Calculated properties

transition-state theory on HSE06-D3(BJ)//r²SCAN+rVV10 predicts that the reaction GeH4(g) → GeH3* + H* (dissociative adsorption) at the two atoms of one dimer (bare Si and bare Si) on adsorbate-free Si0.5Ge0.5(001)-(2×1) with its in-plane lattice constrained to that of Si (−2.0%) (in-plane supercell area 2.36 nm²) (remark: r2SCAN+rVV10 missed its lab check on barriers; one random arrangement of the alloy) has a log10 of the rate of crossing the barrier in s⁻¹ (from the gas at 1 Torr, per free site, 400 °C) of 3.2, a log10 of the rate of crossing the barrier in s⁻¹ (from the gas at 1 Torr, per free site, 600 °C) of 3.1, a log10 of the rate of crossing the barrier in s⁻¹ (from the gas at 1 Torr, per free site, 800 °C) of 3.2, a log10 of the rate of crossing the barrier in s⁻¹ (from the gas at 1 Torr, per free site, 1000 °C) of 3.2, a log10 of the rate constant of crossing the barrier in s⁻¹ (from the adsorbed state, 400 °C) of 8.2 and a log10 of the rate constant of crossing the barrier in s⁻¹ (from the adsorbed state, 600 °C) of 9.2. DFT (LDA) predicts that perovskite SrTiO3 with 1 La for Sr and 1 Al for Ti in 4 formula units (lowest arrangement found, (001) film at +2% biaxial strain, space group P1, pseudocubic axes a ≤ b) (remark: not checked against measurements; for one orientation of the dopants; its symmetry isn't settled) has a lattice constant a of 3.902 Å, a lattice constant b of 3.902 Å, a lattice constant c of 3.776 Å, a volume per formula unit of 57.48 Å³, a mean bond angle at the anions that join octahedra of 168.8 degrees and a largest deviation of a cell angle from 90° of 0.1 degrees. r²SCAN + T-matrix and Boltzmann transport predicts that As on O's site in wurtzite ZnO (space group P63mc) (neutral, 1 unpaired electron, 1e20 defects/cm³) (remark: this method missed its lab check; leaves out scattering by the defect's spin or reorientation) has a mean phonon-defect scattering rate from the force-constant change alone (1.5 THz) of 34 ns⁻¹, a mean phonon-defect scattering rate from the force-constant change alone (2 THz) of 130 ns⁻¹, a mean phonon-defect scattering rate from the force-constant change alone (3 THz) of 70 ns⁻¹ and a mean phonon-defect scattering rate from the force-constant change alone (4 THz) of 63 ns⁻¹. PBE0-D3(BJ) predicts that the gas-phase reaction SiMe3(OMe) + H2O → SiMe3(OH) + MeOH has a magnitude of the transition state's imaginary frequency of 525 cm-1, a O-H distance in the transition state (breaking bond) of 1.339 Å, a Si-O distance in the transition state (breaking bond) of 1.918 Å, a O-H distance in the transition state (forming bond) of 1.082 Å and a Si-O distance in the transition state (forming bond) of 1.942 Å. DFT-r2SCAN gives an O atom (bonded to 2 Ga and 1 Zn; 3.97 Å from the defect) at interstitial H (charge -1; as H on metal; nearest metals In at 1.9 Å, In at 2.1 Å, In at 2.8 Å, In at 2.8 Å and Zn at 2.9 Å) in amorphous InGaZnO4 of low density (4.75 g/cm³) (remark: such values missed their lab check; a learned potential made the glass; the structure isn't a minimum in HSE06; usually not the lowest form at this charge) a quadrupole coupling C_Q of ¹⁷O of 5.39 MHz and a field-gradient asymmetry η of 0.49. scalar-relativistic r²SCAN gives the Ne–La pair (neutral atoms, isolated) (lowest-energy electronic state found) an energy of the next electron configuration found above the lowest (0.6 Å apart) of 0.04 eV, an energy of the next electron configuration found above the lowest (0.7 Å apart) of 0.35 eV, an energy of the next electron configuration found above the lowest (0.8 Å apart) of 0.03 eV, an energy of the next electron configuration found above the lowest (0.9 Å apart) of 0.03 eV, an energy of the next electron configuration found above the lowest (1 Å apart) of 0.05 eV and an energy of the next electron configuration found above the lowest (1.1 Å apart) of 0.05 eV. r²SCAN + Boltzmann transport with electron-phonon scattering gives full-Heusler Ni2ZrSn (remark: this method missed its lab check) a phonon-limited resistivity at 295 K of 56.3 μΩ cm and an electron mean free path at 295 K, as ρλ over the phonon-limited resistivity of 2.43 nm. RPBE//rev-vdW-DF2 gives CH3C(N)NH2 on Co(0001) (remark: the same calculation in rev-vdW-DF2 missed its lab check) a formation energy (against CH4(g), NH3(g) and H2(g)) of 2.63 eV. binary-encounter-Bethe (BEB) theory on Hartree-Fock orbitals with an ωB97M-V threshold gives gaseous InH2Ph (name: dihydrido(phenyl)indium) (remark: not checked against measurements) a total electron-impact ionization cross section at 10 eV of 0.321 Å², a total electron-impact ionization cross section at 12 eV of 1.37 Å², a total electron-impact ionization cross section at 15 eV of 3.33 Å², a total electron-impact ionization cross section at 20 eV of 6.95 Å², a total electron-impact ionization cross section at 30 eV of 12.1 Å² and a total electron-impact ionization cross section at 50 eV of 16.4 Å². PBEsol ΔSCF on r²SCAN+rVV10 geometries gives a C atom (bonded to O and W, and to O of the surface) of intact adsorbed W(CO)6 on clean MgO(100) surface (adsorbate coverage of 0.71 per nm²) (remark: its lab check passed, but had no case like this; less sure, as electrons probably drifted into a level that the hole pulls down) a core-level C 1s binding energy (from the vacuum level of the adsorbate-free surface, calibrated to one measured line) of 291.52 eV. HSE06 ΔSCF on r²SCAN geometries predicts that an In atom (with a share of the trapped electrons; neighbours O at 2.16, 2.23, 2.34 and 2.62 Å; nearest metal Zn at 2.73 Å; 3.13 Å from the defect) at interstitial H (charge -1; as a hydroxyl; nearest metals Zn at 2.4 Å, Ga at 2.6 Å, Ga at 2.7 Å, Zn at 3.0 Å and Ga at 3.0 Å) in amorphous multicomponent oxide with In, Ga and Zn cations in a mole ratio of 1:1:2 (remark: not checked against measurements; a learned potential made the glass; metals trap two of the electrons, and in HSE06 such forms are almost never as stable as charge +1; without the cell's charged background, about 0.2 eV higher per unit of positive charge) has a core-level In 3d binding-energy shift (relative to its element's mean in the defect-free film) of -0.24 eV. detailed balance with unit sticking on r²SCAN+rVV10//rev-vdW-DF2 gives AlHBr2 on W(110) (remark: the same calculation in rev-vdW-DF2 missed its lab check on binding energies; some starts fell apart, so it may be short-lived) a log10 of the desorption rate constant in s⁻¹ (200 °C) of -18.0, a log10 of the desorption rate constant in s⁻¹ (300 °C) of -12.0 and a log10 of the desorption rate constant in s⁻¹ (400 °C) of -7.7. DFT-r2SCAN gives an O atom (bonded to 1 In, 1 Ga and 1 Zn at 1.81 to 2.08 Å) in amorphous multicomponent oxide with In, Ga and Zn cations in a mole ratio of 1:3:2 (quenched structure 7, no defects) (remark: such values missed their lab check; a learned potential made the glass) a quadrupole coupling C_Q of ¹⁷O of 4.29 MHz and a field-gradient asymmetry η of 0.66. harmonic transition-state theory on r²SCAN+rVV10//rev-vdW-DF2 gives the reaction Ru(CH2CHCHCH2)(PhEt)* → Ru(PhEt)* + CH2CHCHCH2* on Ru(0001) precovered with 7.5 H per nm² (1.59 nm² cell, PhEt: ethylbenzene) (remark: the same calculation in rev-vdW-DF2 missed its lab check on clean surfaces' barriers; the barrier may be far too high, as the path may not begin at the reactant's lowest pose; DFT didn't follow the whole path; may be too fast, as any rise to the separated fragments isn't counted) a log10 of the forward rate constant in s⁻¹ (200 °C) of 2.2, a log10 of the forward rate constant in s⁻¹ (300 °C) of 4.0, a log10 of the forward rate constant in s⁻¹ (400 °C) of 5.3 and a log10 of the reaction probability per collision from the gas (300 °C, if the layer doesn't block it) of 0.0. rev-vdW-DF2 predicts that an ordered monolayer of the phosphonic acid C11H25O3P (R-PO(OH)2 → RPO3H* + ½ H2, R = undecyl) on bare Cu(111) (3.64 molecules per nm², 1 per cell) (remark: this kind of calculation missed its lab check) has a monolayer thickness (from the uncoated surface's top atom to the molecules', not counting H) of 11.8 Å. transition-state theory on RPBE//r²SCAN+rVV10 gives the etch step (*O)2SiF2 + CHF3(g) → (*O)SiF3 + *OCHF2 (CHF3 breaking the Si-O back bond) on α-quartz SiO2(0001) slab terminated with 9.7 fluorine atoms per nm² (A_cell = 1.44 nm²) (remark: r2SCAN+rVV10 missed its lab check on barriers) a log10 of the rate of crossing the barrier in s⁻¹ (from the gas at 1 Torr, per free site, 25 °C) of -62.3, a log10 of the rate of crossing the barrier in s⁻¹ (from the gas at 1 Torr, per free site, 250 °C) of -35.2 and a log10 of the rate of crossing the barrier in s⁻¹ (from the gas at 1 Torr, per free site, 600 °C) of -20.6.